DFT results

Compound & Space group & Functional & Result \\
\hline
C$_{14}$H$_{18}$Br$_{2}$N$_{2}$O$_{2}$ & P2$_{1}$/c & r2SCAN+rVV10 & electrons per atom (filled shells, N 2p) 3.5; band centre from the valence band top (filled shells, N 2p) -5.91 eV; electrons per atom (filled shells, Br 4p) 5.1; band centre from the valence band top (filled shells, Br 4p) -2.00 eV \\
ordered BaAu$_{2}$Ga$_{1.5}$Al$_{0.5}$ & P$\bar{4}$m2 & r²SCAN & electrons per atom (filled shells, Ba 5p) 6.0; band centre from the Fermi level (filled shells, Ba 5p) -13.47 eV; electrons per atom (filled shells, Au 5d) 9.6; band centre from the Fermi level (filled shells, Au 5d) -4.95 eV; electrons per atom (filled shells, Ga 4s) 1.5; band centre from the Fermi level (filled shells, Ga 4s) -6.12 eV \\
Mg2Cu7Al12 & P-6 & r²SCAN & electrons per atom (filled shells, Cu 3d) 9.7; band centre from the Fermi level (filled shells, Cu 3d) -4.22 eV; electrons per atom (filled shells, Al 3p) 2.4; band centre from the Fermi level (filled shells, Al 3p) -4.29 eV \\
Cs$_{3}$Rb$_{2}$UO$_{6}$ & C2/m & r²SCAN & electrons per atom (filled shells, U 5f) 2.5; band centre from the Fermi level (filled shells, U 5f) -1.55 eV; electrons per atom (filled shells, O 2p) 4.8; band centre from the Fermi level (filled shells, O 2p) -1.51 eV \\
orthorhombic La$_{2}$Ti$_{2}$O$_{7}$ & Cmc2$_{1}$ & r²SCAN & electrons per atom (filled shells, O 2p) 4.8; band centre from the valence band top (filled shells, O 2p) -1.93 eV \\
MoP2O7 & P21 & r2SCAN+U & electrons per atom (filled shells, Mo 4d) 3.7; band centre from the valence band top (filled shells, Mo 4d) -3.80 eV; electrons per atom (filled shells, P 3p) 1.1; band centre from the valence band top (filled shells, P 3p) -6.49 eV; electrons per atom (filled shells, O 2p) 5.0; band centre from the valence band top (filled shells, O 2p) -4.12 eV \\
KV$_{3}$O$_{6}$(SeO$_{3}$)$_{2}$ & P6$_{3}$ & r²SCAN & electrons per atom (filled shells, O 2p) 4.8; band centre from the valence band top (filled shells, O 2p) -2.47 eV \\
Sc$_{2}$ZnIn$_{5}$ & Amm2 & r²SCAN & electrons per atom (filled shells, In 5p) 2.2; band centre from the Fermi level (filled shells, In 5p) -3.51 eV \\
Ba3CuNb2O9 & C2/m & r2SCAN+U & electrons per atom (filled shells, O 2p) 5.1; band centre from the valence band top (filled shells, O 2p) -2.00 eV \\
Rb2BaPbSb2 & Pmc21 & r2SCAN+rVV10 & electrons per atom (filled shells, Pb 6p) 2.5; electrons per atom (filled shells, Sb 5s) 1.7; band centre from the valence band top (filled shells, Sb 5s) -8.29 eV; electrons per atom (filled shells, Sb 5p) 4.3; band centre from the valence band top (filled shells, Sb 5p) -1.43 eV \\
NpOCl$_{2}$ & Immm & r2SCAN+rVV10 & electrons per atom (filled shells, Np 6d) 1.4; band centre from the valence band top (filled shells, Np 6d) -3.99 eV; electrons per atom (filled shells, Np 5f) 3.9; band centre from the valence band top (filled shells, Np 5f) -0.95 eV; electrons per atom (filled shells, O 2p) 4.5; band centre from the valence band top (filled shells, O 2p) -3.56 eV \\
HfTiIn2 & P4/mmm & r²SCAN & electrons per atom (filled shells, In 5p) 2.4; band centre from the Fermi level (filled shells, In 5p) -3.23 eV \\
Hf$_{3}$VIn$_{2}$C$_{2}$ & P3m1 & r²SCAN & electrons per atom (filled shells, In 5p) 2.2; band centre from the Fermi level (filled shells, In 5p) -2.75 eV; electrons per atom (filled shells, C 2p) 3.3; band centre from the Fermi level (filled shells, C 2p) -3.78 eV \\
U$_{6}$Fe$_{16}$Si$_{7}$ & Fm$\bar{3}$m & r²SCAN & electrons per atom (filled shells, Si 3p) 3.0; band centre from the Fermi level (filled shells, Si 3p) -3.79 eV \\
Ba$_{3}$Fe(BO$_{3}$)$_{3}$ & R$\bar{3}$ & r2SCAN+U & electrons per atom (filled shells, Ba 5p) 5.9; band centre from the valence band top (filled shells, Ba 5p) -10.68 eV; electrons per atom (filled shells, Fe 3d) 5.6; band centre from the valence band top (filled shells, Fe 3d) -5.89 eV; electrons per atom (filled shells, B 2p) 1.1; band centre from the valence band top (filled shells, B 2p) -4.24 eV \\
CrMnFeGe & Imm2 & r²SCAN & electrons per atom (filled shells, Ge 4s) 1.4; band centre from the Fermi level (filled shells, Ge 4s) -9.87 eV; electrons per atom (filled shells, Ge 4p) 3.4; band centre from the Fermi level (filled shells, Ge 4p) -4.18 eV \\
Ni$_{2}$FeTe$_{3}$ & P2$_{1}$/m & r2SCAN+rVV10 & electrons per atom (filled shells, Te 5p) 4.3; band centre from the Fermi level (filled shells, Te 5p) -3.62 eV \\
SnIrO$_{4}$ & Cmmm & r²SCAN & electrons per atom (filled shells, Sn 5s) 0.6; band centre from the Fermi level (filled shells, Sn 5s) -8.33 eV; electrons per atom (filled shells, Sn 5p) 0.8; band centre from the Fermi level (filled shells, Sn 5p) -5.94 eV; electrons per atom (filled shells, Ir 5d) 6.7; band centre from the Fermi level (filled shells, Ir 5d) -3.37 eV \\
ScHfSi2 & Amm2 & r²SCAN & electrons per atom (filled shells, Sc 3d) 2.0; band centre from the Fermi level (filled shells, Sc 3d) -2.00 eV; electrons per atom (filled shells, Hf 5d) 3.3; band centre from the Fermi level (filled shells, Hf 5d) -2.45 eV; electrons per atom (filled shells, Si 3p) 3.0; band centre from the Fermi level (filled shells, Si 3p) -3.67 eV \\
PaS3 & P21/m & r2SCAN+rVV10 & electrons per atom (filled shells, Pa 6d) 2.6; electrons per atom (filled shells, Pa 5f) 1.7; band centre from the Fermi level (filled shells, Pa 5f) -2.29 eV; electrons per atom (filled shells, S 3p) 4.2; band centre from the Fermi level (filled shells, S 3p) -3.66 eV \\
V$_{6}$MnGa & Pm$\bar{3}$ & r²SCAN & electrons per atom (filled shells, V 3d) 4.0; band centre from the Fermi level (filled shells, V 3d) -1.64 eV; electrons per atom (filled shells, Mn 3d) 5.7; band centre from the Fermi level (filled shells, Mn 3d) -2.52 eV; electrons per atom (filled shells, Ga 4s) 1.2; band centre from the Fermi level (filled shells, Ga 4s) -7.47 eV \\
Bi2CuZrS5 & Cmc21 & r2SCAN+rVV10 & electrons per atom (filled shells, Bi 6s) 1.9; band centre from the Fermi level (filled shells, Bi 6s) -11.44 eV; electrons per atom (filled shells, Bi 6p) 2.3; electrons per atom (filled shells, Cu 3d) 9.6; band centre from the Fermi level (filled shells, Cu 3d) -3.15 eV; electrons per atom (filled shells, Zr 4d) 2.7 \\
MgAu10 & C2/m & r²SCAN & electrons per atom (filled shells, Au 5d) 9.8; band centre from the Fermi level (filled shells, Au 5d) -4.41 eV \\
SrTiSi$_{3}$O$_{9}$ & P$\bar{6}$c2 & r²SCAN & electrons per atom (filled shells, Ti 3d) 1.9; band centre from the valence band top (filled shells, Ti 3d) -3.38 eV; electrons per atom (filled shells, Si 3p) 0.9; band centre from the valence band top (filled shells, Si 3p) -4.43 eV; electrons per atom (filled shells, O 2p) 5.1; band centre from the valence band top (filled shells, O 2p) -2.64 eV \\
Ta$_{3}$RuAl$_{2}$C & Fd$\bar{3}$m & r²SCAN & electrons per atom (filled shells, C 2p) 3.3; band centre from the Fermi level (filled shells, C 2p) -4.68 eV \\
Mn$_{2}$O$_{3}$Br & Pnma & r2SCAN+U & electrons per atom (filled shells, Mn 3d) 4.9; band centre from the valence band top (filled shells, Mn 3d) -4.34 eV; electrons per atom (filled shells, O 2p) 4.9; band centre from the valence band top (filled shells, O 2p) -3.85 eV; electrons per atom (filled shells, Br 4p) 5.3; band centre from the valence band top (filled shells, Br 4p) -2.53 eV \\
Ti$_{4}$VBi$_{2}$ & I4/mcm & r²SCAN & electrons per atom (filled shells, Ti 3d) 2.9; band centre from the Fermi level (filled shells, Ti 3d) -1.20 eV; electrons per atom (filled shells, V 3d) 4.0; band centre from the Fermi level (filled shells, V 3d) -1.36 eV; electrons per atom (filled shells, Bi 6s) 1.7; band centre from the Fermi level (filled shells, Bi 6s) -10.98 eV \\
Sc2RhPuO8 & Cmmm & r2SCAN+U & electrons per atom (filled shells, Sc 3d) 1.1; band centre from the valence band top (filled shells, Sc 3d) -3.64 eV; electrons per atom (filled shells, Rh 4d) 6.9; band centre from the valence band top (filled shells, Rh 4d) -3.56 eV; electrons per atom (filled shells, Pu 6d) 1.5; band centre from the valence band top (filled shells, Pu 6d) -4.60 eV \\
MgRh3Ga2 & P-3m1 & r²SCAN & electrons per atom (filled shells, Rh 4d) 8.5; band centre from the Fermi level (filled shells, Rh 4d) -2.56 eV; electrons per atom (filled shells, Ga 4s) 1.1; band centre from the Fermi level (filled shells, Ga 4s) -7.49 eV; electrons per atom (filled shells, Ga 4p) 2.2; band centre from the Fermi level (filled shells, Ga 4p) -3.90 eV \\
Hf$_{3}$RuCu$_{2}$ & P4/mmm & r²SCAN & electrons per atom (filled shells, Hf 5d) 3.1; band centre from the Fermi level (filled shells, Hf 5d) -2.54 eV; electrons per atom (filled shells, Ru 4d) 7.4; band centre from the Fermi level (filled shells, Ru 4d) -2.96 eV; electrons per atom (filled shells, Cu 3d) 9.6; band centre from the Fermi level (filled shells, Cu 3d) -3.54 eV \\
MnPd$_{4}$Al & C2/m & r²SCAN & electrons per atom (filled shells, Mn 3d) 5.4; band centre from the Fermi level (filled shells, Mn 3d) -3.26 eV; electrons per atom (filled shells, Pd 4d) 9.4; band centre from the Fermi level (filled shells, Pd 4d) -3.08 eV; electrons per atom (filled shells, Al 3p) 2.1; band centre from the Fermi level (filled shells, Al 3p) -4.20 eV \\
AuPd6Te & #225 & r²SCAN & electrons per atom (filled shells, Te 5p) 3.7; band centre from the Fermi level (filled shells, Te 5p) -5.71 eV \\